At the r2SCAN with HSE06 band edges level, Zr3Si2 deposited on AlAs(110) (remark: this method failed its lab check) shows an n-type SBH of 0.74 eV and a p-type SBH of 1.25 eV. According to r2SCAN with HSE06 band edges, PtGa2 deposited on β-Ga2O3(001) (remark: this method failed its lab check) has an n-type SBH of 0.85 eV and a p-type SBH of 3.33 eV. At the r2SCAN with HSE06 band edges level, Ta deposited on InAlP2(110) (remark: this method failed a lab check: a barrier's change between two contacts on one III–V crystal; this method failed a lab check: a barrier's change between two nitrides or other such compounds on Si or Ge) shows an n-type SBH of 1.09 eV and a p-type SBH of 1.14 eV. At the r2SCAN with HSE06 band edges level, AuSn deposited on CdTe(001) (remark: this method failed its lab check) shows an n-type SBH of 0.52 eV and a p-type SBH of 0.73 eV. According to r2SCAN+rVV10 with HSE06 band edges, monoclinic B4C(010) covered by hexagonal Ti2AlC(0001) (remark: this method failed a lab check: a barrier's change between two metals on one substrate) has an n-type SBH of 2.33 eV and a p-type SBH of 1.45 eV. According to r2SCAN, substitutional Zr on the Co site at the CoSi2(001)/Si(001) interface with a half-filled Co layer (1.69×10¹⁴ per cm²) (remark: another sort of site lies lower; a lone dopant may differ; an idealized interface; this method failed its lab check) has an electron injection barrier at the contact of 0.13 eV and a p-type Schottky barrier height of 0.65 eV. At the r2SCAN with hybrid band edges level, the interface between amorphous Ti0.6Al0.4O1.31N0.33 and single-layer MoS2 (remark: a learned potential made the glass; this method failed its lab check) shows a conduction band discontinuity ΔEc (positive if higher in Ti0.6Al0.4O1.31N0.33) of 0.739 eV and a valence band discontinuity ΔEv (positive if higher in MoS2) of 1.278 eV. At the r2SCAN+rVV10 with HSE06 band edges level, orthorhombic CaSc2O4(001) covered by cubic Cu3Au(110) (remark: this method failed a lab check: a barrier's change between two metals on one substrate) shows an n-type SBH of 1.75 eV and a p-type SBH of 3.44 eV. According to r2SCAN with HSE06 band edges, NbO deposited on BAs(110) (remark: this method failed its lab check) has an n-type SBH of 1.63 eV and a p-type SBH of 0.13 eV. According to r2SCAN+rVV10 with HSE06 band edges, tetragonal LaOCl(001) covered by orthorhombic Ru5Si3(010) (remark: this method failed a lab check: a barrier's change between two metals on one substrate) has an n-type SBH of 1.44 eV and a p-type SBH of 4.17 eV. At the r2SCAN with HSE06 band edges level, MoSi2 deposited on H-terminated diamond(111) (remark: this method failed its lab check) shows an n-type SBH of 4.77 eV and a p-type SBH of 0.53 eV. According to r2SCAN with HSE06 band edges, TiPt8 deposited on 6H-SiC(0001) (remark: this method failed its lab check) has an n-type SBH of 1.51 eV and a p-type SBH of 1.40 eV. At the r2SCAN with hybrid band edges level, amorphous Sc0.8Ba0.2O1.4 on InSb (remark: a learned potential made the glass; this method failed its lab check) shows a conduction band discontinuity ΔEc (positive if higher in Sc0.8Ba0.2O1.4) of 3.258 eV and a valence band discontinuity ΔEv (positive if higher in InSb) of 2.333 eV. At the r2SCAN with HSE06 band edges level, YSb on InAlAs2(001) (remark: this method failed a lab check: a barrier's change between two contacts on one III–V crystal; this method failed a lab check: a barrier's change between two nitrides or other such compounds on Si or Ge) shows an n-type SBH of 0.18 eV and a p-type SBH of 1.18 eV. At the r2SCAN with HSE06 band edges level, Zr3Ga2 deposited on SiGe(110) (remark: this method failed its lab check) shows an n-type SBH of 0.50 eV and a p-type SBH of 0.53 eV. According to r2SCAN with HSE06 band edges, PdAs2 deposited on 4H-SiC(0001) (remark: this method failed its lab check) has an n-type SBH of 0.91 eV and a p-type SBH of 2.23 eV. According to r2SCAN with hybrid band edges, the interface between amorphous Hf0.7Mg0.3O1.7 and single-layer WSe2 (remark: a learned potential made the glass; this method failed its lab check) has a conduction band discontinuity ΔEc (positive if higher in Hf0.7Mg0.3O1.7) of 1.982 eV and a valence band discontinuity ΔEv (positive if higher in WSe2) of 2.342 eV. According to r2SCAN+rVV10 with HSE06 band edges, brownmillerite Ba2In2O5(100) covered by cubic TaIr3(100) (remark: this method failed a lab check: a barrier's change between two metals on one substrate) has an n-type SBH of 1.69 eV and a p-type SBH of 0.49 eV. At the r2SCAN+rVV10 with HSE06 band edges level, tetragonal Ba2SnO4(001) covered by L10 NbIr(100) (remark: this method failed a lab check: a barrier's change between two metals on one substrate) shows an n-type SBH of 0.14 eV and a p-type SBH of 4.28 eV. According to r2SCAN+rVV10 with HSE06 band edges, monoclinic Y2GeO5(20-1) covered by orthorhombic BaPd(010) (remark: this method failed a lab check: a barrier's change between two metals on one substrate) has an n-type SBH of 0.85 eV and a p-type SBH of 5.02 eV. At the r2SCAN with HSE06 band edges level, Mo5Si3 on ZnO(10-10) (remark: this method failed its lab check) shows an n-type SBH of -0.08 eV and a p-type SBH of 2.58 eV. According to r2SCAN with HSE06 band edges, CoSi deposited on Si(111), with Be segregation (remark: this method failed its lab check) has an n-type SBH of 0.54 eV and a p-type SBH of 0.58 eV. At the r2SCAN+rVV10 with HSE06 band edges level, Os(0001) on top of fluorite-type CdF2(110) shows an n-type SBH of 0.82 eV. According to r2SCAN+rVV10 with HSE06 band edges, Al(001) on top of fluorite-type BaF2(111) has an n-type SBH of 2.52 eV.